Relaxed structures from a DFT study of Mg on Si's site at the perfect screw dislocation in SiC (F-43m)

They can include metastable forms and reference structures, such as a clean host or a free molecule. Learned potentials proposed many of the starting structures, and made any amorphous part.

The defect in the dipole's cell (C288MgSi287, net moment 2 μB), relaxed in r2SCAN:
576
Lattice="16.3671 -15.1168 1.5399 15.8743 15.1168 -1.5401 0 0 12.3218" pbc="T T T"
Si 23.15 7.877 -0.737
C 10.641 7.189 -0.564
C 21.355 7.279 -0.582
Si 10.643 5.305 -0.514
Si 12.422 7.829 -0.46
Si 19.55 10.427 -0.458
C 14.234 4.707 -0.376
C 19.574 4.76 -0.425
Si 16.008 5.357 -0.369
C 15.999 7.244 -0.405
Si 17.777 7.892 -0.434
C 12.42 9.714 -0.435
C 17.769 9.78 -0.397
Si 14.193 10.365 -0.366
Si 14.261 2.821 -0.265
C 14.176 12.25 -0.261
Si 15.938 12.91 -0.228
Si 31.345 0.305 0.007
Si 23.085 0.393 0.008
C 15.885 14.795 -0.038
C 10.923 -0.392 0.051
Si 4.425 0.37 0.064
C 19.764 -2.816 0.318
Si 10.876 -2.281 0.298
C 4.377 2.25 0.294
Si 27.687 2.79 0.297
Si 21.538 -2.172 0.381
C 9.127 -2.989 0.524
C 25.928 2.064 0.514
Si 6.149 2.87 0.502
Si 9.093 -4.817 0.603
C 6.144 4.756 0.583
C 23.4 -5.344 0.671
Si 24.054 5.367 0.707
C 7.281 -5.356 0.844
Si 7.938 5.34 0.818
C 7.943 7.23 0.774
C 24.049 7.257 0.762
Si 25.185 -4.742 0.91
C 22.243 4.793 0.947
Si 9.737 7.829 0.93
C 25.163 -2.814 0.985
Si 20.46 7.911 0.996
C 20.458 9.801 1.038
Si 5.423 -2.134 1.143
C 8.272 -0.461 1.121
C 9.806 2.144 1.077
Si 22.177 2.933 1.062
C 11.552 4.684 1.071
Si 13.331 5.326 1.139
Si 18.68 5.385 1.125
C 13.322 7.212 1.097
C 18.676 7.272 1.092
Si 15.1 7.86 1.134
Si 11.516 10.346 1.085
C 3.651 -2.797 1.199
Si 26.951 -2.248 1.194
Si 11.576 2.795 1.183
C 16.905 4.736 1.183
C 15.091 9.746 1.166
Si 16.865 10.398 1.169
C 15.16 2.192 1.314
C 20.436 2.248 1.258
Si 16.923 2.849 1.295
C 16.839 12.284 1.278
C 26.848 -0.354 1.432
C 18.739 -0.298 1.547
Si 1.756 0.34 1.542
Si 9.948 0.266 1.464
Si 15.223 0.306 1.517
Si 28.66 0.285 1.525
Si 20.47 0.355 1.475
C 13.472 -0.352 1.561
C 5.32 -0.254 1.572
C 15.416 -12.924 1.736
Si 17.181 -12.267 1.764
C 17.079 -2.837 1.772
Si 13.517 -2.237 1.75
Si 18.843 -2.181 1.791
C 28.605 2.164 1.789
Si 3.479 2.876 1.836
C 17.157 -10.38 1.874
Si 13.576 -9.795 1.91
Si 18.931 -9.734 1.939
Si 15.345 -7.259 1.918
C 15.334 -5.372 1.884
Si 17.108 -4.723 1.884
C 11.754 -2.889 1.854
C 11.793 -10.44 1.979
C 13.567 -7.907 1.953
C 18.925 -7.846 1.967
C 20.704 -5.318 2.02
Si 11.763 -4.773 1.958
Si 8.181 -2.248 2.011
Si 9.977 -7.284 2.123
Si 20.708 -7.208 2.066
C 9.983 -5.404 2.123
C 22.503 -2.795 2.058
Si 7 0.446 2.104
C 7.056 2.31 2.095
Si 24.952 2.819 2.084
Si 22.496 -4.697 2.15
C 24.968 4.705 2.173
Si 23.149 7.893 2.345
Si 6.375 -4.691 2.449
C 8.859 4.698 2.432
C 26.105 -5.407 2.467
C 6.385 -2.79 2.54
Si 23.104 0.445 2.508
C 23.152 2.31 2.517
Si 8.861 2.805 2.496
Si 21.353 5.405 2.522
C 10.636 7.206 2.516
C 21.356 7.286 2.507
Si 24.3 -2.248 2.579
Si 10.645 5.316 2.566
Si 12.42 7.837 2.617
Si 17.776 7.89 2.648
C 12.412 9.724 2.64
Si 19.548 10.422 2.623
C 27.874 -2.88 2.723
C 14.23 4.702 2.706
C 19.573 4.765 2.662
Si 16.006 5.354 2.713
C 15.998 7.241 2.675
C 17.768 9.777 2.684
Si 14.189 10.369 2.712
Si 2.73 -2.175 2.804
Si 29.642 -2.234 2.831
C 12.481 2.159 2.787
Si 14.253 2.814 2.818
Si 19.568 2.88 2.786
C 14.167 12.256 2.817
C 17.812 2.225 2.862
Si 15.934 12.912 2.852
C 2.635 -0.292 3.049
C 21.429 -0.258 3.033
C 29.599 -0.349 3.014
C 15.875 14.797 3.043
C 10.731 -0.376 3.136
C 16.122 -0.323 3.087
Si 12.534 0.278 3.05
Si 17.865 0.338 3.056
Si 26.064 0.276 3.111
Si 31.352 0.308 3.067
Si 4.369 0.361 3.136
C 18.081 -12.891 3.282
Si 14.509 -12.298 3.307
C 14.417 -2.868 3.306
Si 16.179 -2.209 3.278
C 14.48 -10.412 3.426
Si 16.256 -9.762 3.424
Si 14.437 -4.753 3.416
C 19.767 -2.801 3.396
Si 10.834 -2.252 3.378
C 4.377 2.252 3.374
Si 27.696 2.798 3.394
C 19.83 -10.357 3.486
C 16.245 -7.874 3.459
Si 12.667 -7.287 3.511
Si 18.024 -7.227 3.49
C 12.664 -5.402 3.484
C 18.014 -5.339 3.451
Si 19.794 -4.693 3.515
Si 21.539 -2.14 3.456
C 24.39 -0.46 3.469
C 25.919 2.151 3.493
Si 10.886 -9.808 3.566
Si 21.608 -9.726 3.628
C 10.886 -7.926 3.615
C 21.607 -7.845 3.639
C 9.045 -2.817 3.601
Si 6.139 2.925 3.592
Si 9.063 -4.741 3.681
C 6.14 4.785 3.671
Si 23.399 -7.247 3.799
C 23.404 -5.363 3.752
Si 24.054 5.346 3.783
C 24.058 7.235 3.824
C 7.274 -5.334 3.932
Si 7.942 5.346 3.9
C 7.944 7.232 3.857
Si 25.215 -4.818 3.988
C 22.258 4.761 4.024
Si 9.737 7.829 4.029
C 25.248 -2.99 4.061
Si 22.259 2.875 4.112
Si 20.455 7.911 4.079
C 20.45 9.795 4.122
Si 5.423 -2.156 4.222
C 9.787 2.117 4.18
C 11.546 4.674 4.151
Si 13.327 5.323 4.219
Si 18.679 5.387 4.207
C 13.319 7.212 4.175
C 18.673 7.272 4.174
Si 15.098 7.861 4.213
C 15.089 9.748 4.244
Si 11.518 10.336 4.177
Si 16.866 10.4 4.248
C 3.65 -2.808 4.279
Si 26.999 -2.279 4.281
C 20.488 2.25 4.316
Si 11.566 2.781 4.27
C 16.904 4.737 4.265
C 15.16 2.193 4.395
Si 16.922 2.85 4.378
C 16.841 12.287 4.356
C 27.049 -0.391 4.514
Si 20.538 0.369 4.541
C 13.47 -0.355 4.61
C 5.261 -0.289 4.63
C 18.777 -0.287 4.623
Si 1.756 0.34 4.631
Si 15.218 0.305 4.581
Si 28.745 0.278 4.607
Si 6.981 0.419 4.621
Si 9.902 0.241 4.723
C 15.418 -12.923 4.81
Si 17.183 -12.267 4.841
Si 13.513 -2.241 4.819
C 11.749 -2.896 4.911
C 17.085 -2.831 4.855
Si 18.851 -2.171 4.872
C 28.63 2.161 4.86
Si 3.48 2.877 4.918
C 17.157 -10.381 4.954
Si 13.578 -9.79 4.994
Si 18.932 -9.735 5.018
C 13.567 -7.903 5.035
C 18.924 -7.849 5.047
Si 15.346 -7.257 5
C 15.336 -5.369 4.966
Si 11.761 -4.779 5.027
Si 17.111 -4.719 4.966
C 11.798 -10.433 5.06
Si 20.706 -7.215 5.144
C 20.699 -5.328 5.097
C 22.487 -2.822 5.114
C 24.389 -0.471 5.145
Si 9.979 -7.289 5.185
C 9.98 -5.409 5.172
Si 22.487 -4.711 5.222
C 7.045 2.241 5.154
Si 24.963 2.802 5.154
C 24.969 4.695 5.248
Si 8.174 -2.299 5.269
Si 23.152 7.871 5.421
Si 6.364 -4.704 5.538
Si 24.297 -2.302 5.482
C 8.85 4.69 5.511
C 26.104 -5.409 5.579
C 6.365 -2.817 5.644
C 8.264 -0.47 5.608
C 23.167 2.247 5.614
Si 8.84 2.797 5.575
Si 10.642 5.305 5.647
Si 21.359 5.399 5.59
C 10.64 7.188 5.597
C 21.357 7.278 5.58
C 19.58 4.762 5.738
Si 12.422 7.83 5.7
Si 17.776 7.894 5.728
C 12.419 9.713 5.724
Si 19.548 10.429 5.704
C 27.878 -2.903 5.823
C 14.234 4.708 5.786
Si 16.007 5.359 5.793
C 15.997 7.246 5.756
C 17.768 9.782 5.765
Si 14.192 10.365 5.794
Si 2.734 -2.168 5.883
Si 29.641 -2.241 5.922
C 12.498 2.163 5.869
C 17.83 2.226 5.937
Si 14.26 2.822 5.898
Si 19.597 2.877 5.85
C 14.174 12.25 5.899
Si 15.937 12.911 5.933
Si 26.037 0.236 6.007
C 29.606 -0.357 6.121
C 2.663 -0.284 6.135
C 21.383 -0.29 6.131
Si 12.617 0.278 6.128
Si 17.87 0.339 6.124
Si 23.105 0.422 6.137
C 15.884 14.796 6.122
C 10.923 -0.393 6.213
C 16.113 -0.32 6.163
Si 31.353 0.307 6.162
Si 4.425 0.371 6.225
C 18.085 -12.89 6.36
Si 14.519 -12.296 6.386
C 14.409 -2.862 6.386
Si 16.175 -2.206 6.356
C 14.485 -10.411 6.505
Si 16.259 -9.761 6.504
C 16.247 -7.874 6.539
C 18.015 -5.34 6.531
Si 14.433 -4.749 6.496
C 19.77 -2.81 6.477
Si 10.876 -2.282 6.459
Si 21.545 -2.158 6.535
C 25.927 2.108 6.513
C 4.377 2.251 6.454
Si 27.709 2.776 6.458
C 19.831 -10.355 6.568
Si 10.888 -9.806 6.647
Si 12.665 -7.283 6.593
Si 18.025 -7.228 6.57
C 12.657 -5.395 6.565
Si 19.795 -4.698 6.594
Si 21.608 -9.718 6.718
C 10.88 -7.914 6.697
C 21.609 -7.837 6.723
C 9.127 -2.991 6.686
Si 6.149 2.87 6.663
C 6.144 4.756 6.744
C 23.4 -5.346 6.831
Si 9.093 -4.819 6.764
Si 23.402 -7.238 6.881
Si 24.068 5.342 6.869
C 7.942 7.229 6.935
C 24.064 7.231 6.906
C 7.282 -5.361 7.007
Si 7.938 5.34 6.979
Si 25.186 -4.745 7.071
C 25.17 -2.825 7.146
C 22.262 4.787 7.099
Si 9.736 7.827 7.092
C 9.805 2.144 7.239
Si 22.276 2.929 7.187
C 11.551 4.684 7.233
Si 20.46 7.91 7.155
C 20.457 9.801 7.198
Si 11.518 10.339 7.25
Si 5.421 -2.133 7.305
C 8.271 -0.461 7.283
Si 11.575 2.795 7.344
C 16.907 4.738 7.343
Si 13.329 5.327 7.3
Si 18.682 5.386 7.282
C 13.321 7.213 7.259
C 18.676 7.273 7.252
Si 15.098 7.862 7.296
C 15.088 9.748 7.328
Si 16.863 10.399 7.33
C 3.649 -2.796 7.361
Si 26.967 -2.267 7.352
C 20.506 2.252 7.397
C 16.837 12.285 7.44
C 15.165 2.194 7.476
Si 16.931 2.851 7.454
C 26.881 -0.41 7.571
Si 9.948 0.266 7.625
Si 20.492 0.359 7.627
C 13.473 -0.351 7.723
C 5.319 -0.254 7.735
C 18.755 -0.292 7.706
Si 1.756 0.341 7.703
Si 15.225 0.307 7.679
Si 28.676 0.276 7.676
C 15.434 -12.923 7.884
Si 17.19 -12.265 7.919
C 17.083 -2.833 7.933
Si 13.518 -2.237 7.911
C 28.662 2.159 7.916
C 17.159 -10.378 8.034
C 15.335 -5.371 8.044
Si 17.11 -4.72 8.045
C 11.754 -2.889 8.015
Si 18.85 -2.176 7.951
Si 3.479 2.877 7.997
C 11.797 -10.445 8.136
Si 13.578 -9.796 8.073
Si 18.933 -9.732 8.099
C 13.567 -7.907 8.114
C 18.927 -7.845 8.128
Si 15.345 -7.258 8.079
Si 11.763 -4.774 8.12
Si 20.709 -7.207 8.226
C 20.706 -5.317 8.18
C 22.507 -2.793 8.215
Si 8.18 -2.248 8.171
Si 25.042 2.777 8.209
Si 9.984 -7.288 8.285
C 9.984 -5.408 8.284
Si 22.498 -4.695 8.309
Si 6.999 0.446 8.266
C 7.055 2.31 8.257
C 24.989 4.68 8.332
Si 23.152 7.885 8.495
C 26.105 -5.41 8.63
Si 6.375 -4.692 8.607
C 8.858 4.698 8.593
C 6.384 -2.79 8.7
Si 24.306 -2.251 8.735
Si 23.129 0.448 8.654
C 23.211 2.312 8.695
Si 8.86 2.805 8.657
Si 10.644 5.316 8.727
Si 21.361 5.401 8.674
C 10.636 7.205 8.679
C 21.359 7.281 8.661
C 19.581 4.764 8.816
C 15.997 7.242 8.836
Si 12.42 7.836 8.781
Si 17.776 7.89 8.808
C 12.412 9.721 8.807
C 17.767 9.777 8.844
Si 19.547 10.422 8.783
C 27.878 -2.897 8.888
C 12.481 2.16 8.947
Si 19.597 2.882 8.922
C 14.23 4.703 8.866
Si 16.006 5.355 8.873
Si 14.188 10.369 8.876
Si 2.728 -2.174 8.966
Si 29.64 -2.238 8.994
C 17.833 2.226 9.017
Si 14.254 2.815 8.977
C 14.165 12.255 8.983
Si 15.931 12.912 9.016
C 29.599 -0.354 9.179
C 2.632 -0.291 9.212
C 16.128 -0.321 9.246
C 21.446 -0.253 9.193
Si 26.115 0.232 9.219
Si 12.534 0.278 9.211
Si 17.874 0.338 9.213
Si 31.351 0.307 9.229
C 15.87 14.797 9.209
C 10.731 -0.376 9.297
Si 4.367 0.361 9.298
C 18.082 -12.89 9.442
Si 16.182 -2.208 9.438
Si 14.532 -12.302 9.453
C 14.419 -2.866 9.467
Si 10.834 -2.252 9.539
C 26.089 2.037 9.456
C 4.374 2.252 9.536
Si 27.745 2.769 9.508
C 14.485 -10.412 9.586
C 19.83 -10.356 9.647
Si 16.258 -9.761 9.584
C 16.247 -7.873 9.62
C 12.666 -5.402 9.645
C 18.016 -5.337 9.611
Si 14.438 -4.752 9.577
C 19.772 -2.798 9.556
Si 21.545 -2.137 9.613
C 24.41 -0.463 9.609
Si 10.899 -9.815 9.731
Si 12.669 -7.287 9.674
Si 18.025 -7.226 9.651
Si 19.797 -4.691 9.675
Si 21.608 -9.726 9.789
C 10.89 -7.928 9.778
C 21.607 -7.845 9.799
Si 9.064 -4.742 9.841
C 9.045 -2.819 9.761
Si 6.138 2.925 9.754
C 6.139 4.785 9.832
C 23.404 -5.363 9.912
Si 23.399 -7.247 9.96
Si 24.061 5.349 9.955
C 7.943 7.233 10.019
C 24.056 7.246 9.976
C 7.277 -5.34 10.084
Si 25.214 -4.82 10.149
Si 7.941 5.346 10.061
C 25.247 -2.992 10.225
C 22.256 4.765 10.185
Si 9.736 7.829 10.191
Si 20.456 7.908 10.236
C 9.786 2.117 10.341
Si 22.263 2.895 10.263
C 11.546 4.674 10.313
C 13.32 7.21 10.338
C 18.675 7.269 10.332
C 20.451 9.793 10.28
Si 11.516 10.337 10.344
C 3.649 -2.808 10.439
Si 27.001 -2.291 10.444
Si 5.423 -2.156 10.382
Si 11.566 2.78 10.431
C 16.905 4.736 10.422
Si 13.327 5.322 10.38
Si 18.679 5.384 10.363
Si 15.099 7.86 10.375
C 15.09 9.747 10.406
Si 16.866 10.399 10.409
C 20.486 2.245 10.479
Si 16.926 2.85 10.531
C 16.841 12.287 10.517
C 15.162 2.193 10.551
C 27.05 -0.414 10.679
Si 15.22 0.305 10.74
Si 20.545 0.363 10.702
C 13.471 -0.354 10.77
C 5.261 -0.289 10.791
C 18.781 -0.287 10.783
Si 1.752 0.34 10.795
Si 28.741 0.272 10.772
Si 6.981 0.418 10.782
Si 9.901 0.241 10.883
C 15.42 -12.923 10.972
Si 17.183 -12.268 11.003
C 17.086 -2.831 11.016
Si 13.514 -2.24 10.979
Si 18.853 -2.173 11.032
C 28.627 2.156 11.027
C 17.158 -10.381 11.115
C 15.337 -5.369 11.127
Si 17.112 -4.72 11.126
C 11.75 -2.895 11.071
Mg 24.919 2.712 11.079
Si 3.477 2.876 11.081
C 11.8 -10.447 11.224
Si 13.575 -9.795 11.156
Si 18.932 -9.735 11.179
C 13.57 -7.905 11.197
C 18.924 -7.849 11.208
Si 15.347 -7.257 11.161
Si 11.762 -4.778 11.188
Si 9.983 -7.289 11.346
Si 20.706 -7.215 11.305
C 9.981 -5.407 11.332
C 20.699 -5.328 11.258
C 22.485 -2.82 11.278
C 24.374 -0.457 11.289
C 7.044 2.241 11.315
Si 22.487 -4.711 11.382
Si 8.174 -2.3 11.428
C 24.953 4.838 11.46
Si 24.292 -2.297 11.638
C 26.102 -5.408 11.741
Si 6.365 -4.706 11.696
Si 8.84 2.797 11.736
C 8.85 4.69 11.672
C 6.366 -2.819 11.802
C 8.264 -0.47 11.768
Si 21.352 5.4 11.756
C 22.921 2.188 11.857
C 27.873 -2.899 11.995
Si 2.734 -2.169 12.044
C 12.499 2.163 12.028
Si 19.578 2.877 12.014
Si 29.637 -2.241 12.089
Si 26.011 0.236 12.132
C 17.817 2.223 12.093
C 29.595 -0.356 12.294
C 2.663 -0.285 12.296
C 16.11 -0.321 12.322
C 21.36 -0.308 12.304
Si 12.617 0.278 12.288
Si 17.865 0.336 12.283
C 18.079 -12.89 12.526
C 14.409 -2.861 12.547
Si 16.174 -2.207 12.516
Si 14.514 -12.299 12.551
C 14.484 -10.413 12.668
C 19.83 -10.355 12.729
Si 16.257 -9.762 12.664
C 16.246 -7.876 12.701
Si 18.024 -7.23 12.731
C 12.659 -5.392 12.726
C 18.013 -5.343 12.692
Si 14.434 -4.748 12.657
Si 10.875 -9.807 12.816
Si 12.668 -7.279 12.753
Si 19.792 -4.702 12.755
Si 21.608 -9.718 12.88
C 10.887 -7.902 12.858
C 21.608 -7.836 12.884
Si 23.402 -7.238 13.043
